GaIrSc (P-6m2) by LAK => density of states within about 0.2 eV of the Fermi level 0.446 states/eV per atom, mean Fermi velocity 5.404 10⁵ m/s
cadmium(II) oxide (Fm-3m), biaxial ε$_{∥}$ = +1.6%, (001) plane by rev-vdW-DF2 => density of states within about 0.2 eV of the Fermi level 0.200 states/eV per atom, mean Fermi velocity 2.218 10⁵ m/s, energy relative to the unstrained cell 3.748 meV/atom, mean in-plane stress, positive in tension 2.840 GPa
ZnNaRb$_{2}$F$_{6}$ (Fm-3m) by r2SCAN+SOC (remark: doubtful: the average over energy may be far from the value at the Fermi level itself, and can even change the other way) => density of states within about 0.2 eV of the Fermi level 0.857 states/eV per atom
ZrPdSn (P63mc) by PBEsol => density of states within about 0.2 eV of the Fermi level 0.283 states/eV per atom, shear modulus (Hill average) 58.95 GPa, Young's modulus (Hill average) 152.8 GPa, elastic constant C11 232.3 GPa, elastic constant C12 120.7 GPa, elastic constant C13 78.62 GPa